crystal	space group	case	observed	theory	remark	result
BaTiPb₂O₆	#216	-	-	MS2	doubtful: it includes the strain energy of another functional's geometry	formation energy per atom -2.03 eV per atom
ordered SnHgSe₀.₅Te₁.₅	#166	-	-	PET-MAD-S 1.6 (machine-learned potential)	-	G_VRH 6.37 GPa; VRH Young's modulus 18.25 GPa; elastic constant C11 61.26 GPa; elastic constant C12 39.48 GPa; elastic constant C13 34.18 GPa; elastic constant C33 66.23 GPa
ZnHg₅S₂Te₄	#156	-	-	PET-OMat-S (machine-learned potential)	-	average volume per atom 32.3 A^3/atom
Ru₅Ni₂Ge₄	#156	-	-	MACE-MPA-0 (machine-learned potential)	-	G_VRH 38.96 GPa; VRH Young's modulus 110.2 GPa; elastic constant C11 297.1 GPa; elastic constant C12 216.6 GPa; elastic constant C13 161.4 GPa; elastic constant C33 280.6 GPa
Hf₃Au₅	#123	in the unit cell of Ti₃Au₅	-	BEEF-vdW	-	R at 589 nm 48.10 %; refractive index at a wavelength of 589 nm 3.364; imaginary refractive index (589 nm) 2.623; refractive index at a wavelength of 193 nm 1.812; imaginary refractive index (193 nm) 2.502
Ba5TaSb3O15	P3m1	on the lattice of Sr5TaSb3O15	-	HSE06 hybrid DFT	-	calculated smallest direct gap 2.916 eV
ordered Sr₀.₅Ca₀.₅PdSn₂Si	#5	-	-	HSEsol	-	average volume per atom 22.7 A^3/atom
CoRhAl	#216	-	-	SOGGA	-	D(E) averaged from about 0.2 eV below to about 0.2 eV above EF 0.860 states/eV per atom; ⟨vF⟩ 3.092 10⁵ m/s; spin polarization near the Fermi level -59.66 %; max. atomic spin moment ms 1.720 μ_B
Ni5GaP	P4/mmm	-	-	r2SCAN+rVV10	-	average volume per atom 11.1 A^3/atom
Sr₂PI	#166	in the unit cell of Sr₂AsI	-	r2SCAN meta-GGA	-	electron effective mass m* 0.47 m_0
KMgBiI₆	#149	+0.5% equibiaxial strain in (0001)	-	TASK	-	calculated energy gap 3.88 eV
Mn₃NbFe₂	#123	-	-	DFT-LDA	doubtful: it relaxed to a cell whose proportions differ from the given one's by over 8%	formation energy per atom 0.13 eV per atom
AsGaO₂S	#99	-	-	HSE06 hybrid DFT	-	electron effective mass m* 0.26 m_0
Hf₂RePt	#123	-	-	optB88-vdW	-	D(E) averaged from about 0.2 eV below to about 0.2 eV above EF 0.510 states/eV per atom; ⟨vF⟩ 4.861 10⁵ m/s; isotropic Poisson ratio (VRH) 0.326; longitudinal wave speed cL in a polycrystal 4.183 km s⁻¹; polycrystalline shear wave velocity 2.126 km s⁻¹; elastic-constant Debye temperature TD 271.1 K
Sc₂MnFeIr₂Al₂	#115	-	-	PET-OMat-S (machine-learned potential)	-	G_VRH 59.67 GPa; VRH Young's modulus 156.5 GPa; elastic constant C11 232.9 GPa; elastic constant C12 70.09 GPa; elastic constant C13 117.5 GPa; elastic constant C33 172.5 GPa
PbMg₅Se₄Te₂	#156	-	-	r2SCAN meta-GGA	-	density 4.074 g cm⁻³; average nearest-neighbor distance ⟨dNN⟩ 2.642 Å; length of lattice vector a 4.388 Å; lattice constant c 22.00 Å; mean Mg-site bond distance (CN = 4) 2.660 Å
MoSn₂S₂Se₄	#12	-	-	HSE06 hybrid DFT	-	magnetic moment per atom 0.22 μ_B/atom
NaTaF₆ (sodium hexafluorotantalate)	#166	-	-	HSE06 hybrid DFT	-	calculated energy gap 8.33 eV
NaLi₂AgI₄	#39	-	-	HSE06 hybrid DFT	-	relative energy E_rel (reference: I4̄2m ordering) -1.052 meV/atom
Sr₂SiCN₄	#12	-2.4% equibiaxial strain in (001)	-	r2SCAN meta-GGA	-	hole conductivity effective mass (directional harmonic mean) 1.289 m_0; energy difference ΔE with respect to the unstrained lattice 4.625 meV/atom; half-trace of the in-plane stress tensor (compression negative) -1.398 GPa
K₂AlF₆	#164	under 10 GPa	-	r2SCAN meta-GGA	-	length of lattice vector a 5.345 Å; lattice constant c 4.179 Å; density 3.521 g cm⁻³; average nearest-neighbor distance ⟨dNN⟩ 1.955 Å; distance from fluorine to the closest atom in its first coordination shell 1.778 Å; maximum distance from F to its first-shell neighbors 1.778 Å
Sn₃S₂Se₂Te₂	#156	P3m1 ordering, 0% unlike pairs	-	HSE06+D3(BJ)	doubtful: it includes the strain energy of another functional's geometry	formation energy per atom -0.33 eV per atom
α-WSnO₄	-	shear strain of +4.5% between the [001] and [100] directions	unstrained WSnO4 (α, Pnna): band gap 1.7 eV (approximate)	HSEsol	-	calculated energy gap 2.21 eV
PbMoO₄ (lead molybdenum oxide)	#88	under 16 GPa	-	r2SCAN meta-GGA	-	calculated energy gap 1.90 eV